Calculated properties

polar Pca2₁ phase of ZrO$_2$ with 3.12 cat.% Y and 3.12 cat.% V, stress-free, one quasi-random Zr30YVO64 cell by r2SCAN+rVV10 => effective coordination number of oxygen 3.3, average bond length of O 2.127 Å
Ga:Hf$_{0.5}$Zr$_{0.5}$O$_2$ in the antipolar Pbca phase, 6.25 cation% Ga, with compensating V_O on 1.56% of O sites, clamped to the polar phase's (111) plane at +3% biaxial strain, in its own lowest orientation, one quasi-random Hf15Zr15Ga2O63 cell by r2SCAN+rVV10 => effective coordination number of oxygen 3.3, average bond length of O 2.139 Å
Sr-doped monoclinic Hf$_{0.5}$Zr$_{0.5}$O$_2$ (P21/c) with Sr on 6.25% of cation sites and charge-compensating vacancies on 3.12% of O sites, clamped to the polar phase's (111) plane at 0% biaxial strain, in its own lowest orientation, one quasi-random Hf15Zr15Sr2O62 cell by r2SCAN+rVV10 (remark: the monoclinic phase is strongly distorted) => effective coordination number of oxygen 3.1, average bond length of O 2.126 Å
tetragonal (P42/nmc) ZrO2 with Al on 6.25% of the cation sites, Gd on 6.25% of the cation sites and compensating vacancies on 3.12% of the O sites, stress-free, one quasi-random Zr28Al2Gd2O62 cell by r2SCAN+rVV10 => effective coordination number of oxygen 3.2, average bond length of O 2.128 Å
Ni-doped monoclinic Hf$_{0.5}$Zr$_{0.5}$O$_2$ (P21/c) with Ni on 6.25% of cation sites and charge-compensating vacancies on 3.12% of O sites, stress-free, one quasi-random Hf15Zr15Ni2O62 cell by r2SCAN+rVV10 => effective coordination number of oxygen 3.4, average bond length of O 2.124 Å
antipolar orthorhombic (Pbca) HfO$_2$ co-doped with 3.12 cat.% Y and 3.12 cat.% Nb, stress-free, one quasi-random Hf30YNbO64 cell by r2SCAN+rVV10 => effective coordination number of oxygen 3.4, average bond length of O 2.131 Å
sphalerite-type AlN with 8.33% Mg occupancy of the cation sites and 8.33% O occupancy of the anion sites, stress-free, one quasi-random Al44Mg4N44O4 cell by r2SCAN+rVV10 => effective coordination number of oxygen 3.8, average bond length of O 1.920 Å
tetragonal ZrO$_2$:Al,Ta (P42/nmc, 6.25% Al and 6.25% Ta relative to all cations), stress-free, one quasi-random Zr28Al2Ta2O64 cell by r2SCAN+rVV10 => effective coordination number of oxygen 3.0, average bond length of O 2.095 Å